Simulation summary

| Compound | Space group | Case | Functional | Remark | Result |
|---|---|---|---|---|---|
| La3Au2Cu4 | C2/m | neutral La-on-Au antisite, 27-atom cell | DFT-r2SCAN | - | average nearest-neighbor outward relaxation at the defect site 0.067 Å; maximum displacement of a host atom from its unrelaxed position 0.419 Å |
| ZrCrTa2C4 | C2/m | - | MACE-MPA-0 (machine-learned potential) | - | volume 11.0 A^3/atom |
| Rb<sub>2</sub>H<sub>2</sub>Te | C2/c, no. 15 | - | PET-OMAD-S (machine-learned potential) | - | E<sub>f</sub> -0.59 eV atom⁻¹ |
| (001)-oriented Sc<sub>6</sub>AlN<sub>7</sub> surface | C2/m, no. 12 | 13.8 Å thick film | mBEEF | - | CBM depth below vacuum 2.98 eV |
| (11-20)-oriented B<sub>5</sub>PAs<sub>3</sub>Sb surface | R3m, no. 160 | 6.8 Å thick film | DFT-PBEsol | - | ionization energy 5.19 eV |
| copper chromium disulfide | R3m, no. 160 | - | DFT-PBEsol | - | magnetization M 0.75 μB per atom |
| Ti<sub>3</sub>Al<sub>2</sub> | R-3m, no. 166 | neutral titanium vacancy (next to 6 Al and 8 Ti), 35-atom supercell | PBEsol+DMFT | - | maximum PM-phase persistent d-shell moment 0.491 Bohr magnetons; maximum instantaneous local moment of a d shell 1.710 Bohr magnetons |
| (100)-oriented NbNi<sub>2</sub>Al<sub>5</sub> surface | I4/mmm, no. 139 | 7.9 Å thick film | DFT-r2SCAN | - | mean NN distance 2.467 Å; vertical distance between the film's topmost and bottommost nuclei 6.083 Å; shortest interatomic distance 2.320 Å |
| (0001)-oriented hexagonal Ni<sub>3</sub>Sn surface | - | 8.4 Å thick film | DFT-PBEsol | - | E<sub>surf</sub> 1.67 J/m2 |
| (101)-oriented ThP<sub>2</sub>S<sub>6</sub> surface | P4<sub>2</sub>/m, no. 84 | 11.3 Å thick film | r²SCAN+SOC | - | CBM depth below vacuum 4.24 eV |
| (100)-oriented BaAuIn<sub>2</sub>Si surface | I4mm, no. 107 | 4.6 Å thick film | DFT-PBEsol | - | density of electronic states g(E) within roughly 0.2 eV on either side of the Fermi level 0.554 states/eV per atom |
| (110)-oriented FePt<sub>4</sub>Zn surface | P4/mmm, no. 123 | 7.7 Å thick film | DFT-r2SCAN | - | vacuum work function 5.11 eV |
| orthorhombic SrCrMn₂F₈ | Cmmm, orthorhombic | - | AM05 | not the ground state | calculated E<sub>g</sub> 0.34 eV |
| ordered GaP<sub>0.5</sub>As<sub>0.5</sub> | P2<sub>1</sub>/m, no. 11 | - | DFT-r2SCAN | - | volume 21.7 A^3/atom |
| tin disulfide | R-3m, no. 166 | silver-for-tin substitution (site 1 of 2), 1 in every 12 substituted | DFT-HSE06 | doubtful: it includes the strain energy of another functional's geometry | substitutional energy 3.46 eV |
| TaWMo<sub>2</sub> | P4/mmm, no. 123 | neutral tantalum-on-tungsten antisite defect, 32-site supercell, all Δμ = 0 relative to the elemental phases | DFT-PBEsol | - | formation energy -0.35 eV |